crystal  space group  system  functional  remark  kinematic threshold energy E_th of incident Xe ions for any lasting lattice damage [eV]  threshold electron energy for any lasting knock-on damage [keV]
cubic AlSb  F-43m, #216  Sb primary knock-on atom (PKA), PKA coordinated by 4 Al, 144-atom supercell, 0 K, recoil direction [-0.2 -1 -0.57], 29° from the direction to a bonded neighbor, impact parameter 1.3 Å with the Al atom 2.3 Å ahead  r²SCAN molecular dynamics  not checked against measurements; from the kinematics of one head-on collision with a free atom  16.4  580